Calculated properties

At the LAK on r2SCAN geometries level, an H atom (of a hydroxyl; nearest O at 0.973 and 2.20 Å; its O has Zn at 1.96 Å (which has 5 O), Ga at 2.10 Å (5 O), Zn at 2.40 Å (5 O)) at interstitial H (charge +1; as a hydroxyl; nearest metals Zn at 2.4 Å, Ga at 2.7 Å, Zn at 2.8 Å, Ga at 2.8 Å and Zn at 2.9 Å) in low-density a-InGaZnO₄ model with ρ = 5.53 g·cm⁻³ (remark: such values missed their lab check, which had only other elements; a learned potential made the glass) shows a quadrupole coupling C_Q of ²H of 0.275 MHz and a field-gradient asymmetry η of 0.06. According to r²SCAN, an H atom (neighbours In at 1.74 Å (which has 4 O); nearest O at 2.68 and 2.69 Å) at an O vacancy with one H 3.7 Å away (charge -1; as H on metal; the missing O was bonded to 1 In and 2 Zn; the metals nearest to the vacant site are Zn at 1.7 Å, In at 1.8 Å, Zn at 1.8 Å, Zn at 3.0 Å and In at 3.4 Å) in a-InZnO (In:Zn = 2:1) (remark: such values missed their lab check, which had only other elements; a learned potential made the glass; it may ionize in a larger cell; metals trap two of the electrons, and in HSE06 such forms are almost never as stable as charge +1) has a quadrupole coupling C_Q of ²H of 0.060 MHz and a field-gradient asymmetry η of 0.14. According to LAK on r2SCAN geometries, an H atom (of a hydroxyl; nearest O at 0.991 and 1.80 Å; its O has Ga at 1.91 Å (which has 4 O), In at 2.29 Å (6 O), In at 2.33 Å (6 O)) at interstitial H (charge +1; as a hydroxyl; nearest metals Ga at 2.4 Å, Ga at 2.5 Å, In at 2.5 Å, Ga at 2.6 Å and In at 2.8 Å) in a-InGaO (In:Ga = 1:2) (remark: such values missed their lab check, which had only other elements; a learned potential made the glass) has a quadrupole coupling C_Q of ²H of 0.215 MHz and a field-gradient asymmetry η of 0.01. At the LAK on r2SCAN geometries level, an H atom (of a hydroxyl; nearest O at 1.018 and 1.58 Å; its O has Ga at 1.89 Å (which has 4 O), Ga at 1.90 Å (4 O)) at interstitial H (charge +1; as a hydroxyl; nearest metals Ga at 2.3 Å, Ga at 2.5 Å, Ga at 2.6 Å, Ga at 3.0 Å and Ga at 3.2 Å) in a-InGaO (In:Ga = 1:5) (remark: such values missed their lab check, which had only other elements; a learned potential made the glass) shows a quadrupole coupling C_Q of ²H of 0.154 MHz and a field-gradient asymmetry η of 0.18.